Computed values

inverse perovskite LiSrH3 (space group Pm-3m) | r²SCAN | net spin moment 0.0 μ_B/atom
beta-NaFeO2-type ZnGeN2 | HSE | N_v*K* (electrons, HSE06) 1 | HSE06 electron effective mass along the lightest direction 0.21 m_0 | HSE06 electron effective mass along the heaviest direction 0.24 m_0 | minimum vertical separation between the two lowest conduction bands near the CBM (HSE06) 2.48 eV | assured electron complexity factor (HSE06) 1 | assured HSE06 electron DOS effective mass 0.22 m_0
Ga4Al2O9 (space group C2/m) | HSE | calculated direct gap E_g^dir 4.83 eV | crystal density 5.24 g/cm3 | decomposition energy (negative if stable) 2 meV per atom
sulvanite-type Cu3TaTe4 | the study of doping limits (r²SCAN, against HSE06's band edges) | CBM energy minus n-type Fermi-level pinning energy 0.27 eV | p-type Fermi-level pinning energy above the valence-band maximum -0.41 eV | lower of the n-type and p-type doping limits -0.41 eV